Calculated properties

At the r2SCAN level, PtSiY [#187] shows a resistivity–mean free path product along the worst axis of 11.2 ×10⁻¹⁶ Ω m².

At the r2SCAN level, AuGa2La3 [#123] shows a resistivity–mean free path product along the worst axis of 18.5 ×10⁻¹⁶ Ω m².

At the r2SCAN level, Ca8GaGe2 [#12] shows a resistivity–mean free path product along the worst axis of 107 ×10⁻¹⁶ Ω m² and a transport spin polarization Pt of 41 %.

At the r2SCAN level, Pd2SbTe3 [#164] shows a resistivity–mean free path product along the worst axis of 18.1 ×10⁻¹⁶ Ω m².

According to r2SCAN, Fe4Ni7Ir [P-1] has a resistivity–mean free path product along the worst axis of 15.0 ×10⁻¹⁶ Ω m² and a transport spin polarization Pt of 69 %.

At the r2SCAN level, Ti11Co4Al9 [Cmmm] shows a resistivity–mean free path product along the worst axis of 44.8 ×10⁻¹⁶ Ω m².

According to r2SCAN+rVV10, As3La4Se [#139] has a resistivity–mean free path product along the worst axis of 35.3 ×10⁻¹⁶ Ω m².

At the r2SCAN level, Al14GaMg [#38] shows a resistivity–mean free path product along the worst axis of 7.64 ×10⁻¹⁶ Ω m².

According to r2SCAN+rVV10, LaMg2Bi2 [Cmcm] has a resistivity–mean free path product along the worst axis of 258 ×10⁻¹⁶ Ω m².

At the r2SCAN level, Ba2SiZn2 [#12] shows a resistivity–mean free path product along the worst axis of 72.1 ×10⁻¹⁶ Ω m² and a transport spin polarization Pt of -19 %.

According to r2SCAN+rVV10, ScTe3U [#63] has a resistivity–mean free path product along the worst axis of 378 ×10⁻¹⁶ Ω m² and a transport spin polarization Pt of 18 %.

According to r2SCAN, omega-Al7Cu2Rh has a resistivity–mean free path product along the worst axis of 36.1 ×10⁻¹⁶ Ω m².